NaSrBiI2 in I4/mmm, No. 139; r²SCAN; plasma energy (minimum over polarisation directions): 0.00 eV; solar absorptance of a flat surface: 52 %; Q_LSP (−ε′/ε″) at 1064 nm: 5.29; spectral reflectance at 1064 nm: 68 %; reflectance difference between polarizations at 1064 nm: 74 points
cesium tantalate in R3m, No. 160; DD-r2SCANH with spin-orbit coupling; difference between the lowest direct and fundamental band gaps (E_dir − E_g) in DD-r2SCANH: 0.19 eV
YbZnGa in P63/mmc; r²SCAN; mean atomic volume: 19.9 Å3/atom
GaSi3P in R3m, No. 160; G0W0 with spin-orbit coupling; calculated VBM–CBM gap: 1.38 eV